Compound	System	Theory	Remark	Integrated s spin density within the atom's PAW sphere [electrons]	l = 1 projected spin population in the atom's PAW augmentation sphere [electrons]	Local d spin magnetization in the PAW sphere [electrons]
a-InGaZnO4 (low density, 4.75 g/cc)	Ga atom (neighbours O at 1.80, 1.82, 1.86 and 1.88 Å; nearest metal Ga at 2.75 Å; 4.09 Å from the defect) at interstitial H (charge 0; as H on metal; nearest metals Zn at 1.6 Å, Ga at 3.5 Å, Ga at 4.1 Å, Ga at 4.2 Å and In at 4.4 Å)	r²SCAN	a learned potential made the glass; this form is never the stable one in HSE06	0.000	0.002	0.003